DFT results

Compound; Functional; Remark; Activation energy for adatom hopping along the easiest direction [eV]
a single Hf adatom on Os(0001); PBEsol; the same calculation in r2SCAN+rVV10 missed its lab check on barriers; 0.441
single Co adatom on a single pseudomorphic layer of Ir on Cu(111); PBEsol; "not checked against measurements; probably depends on the cell's size; the added element's arrangement is assumed"; 0.328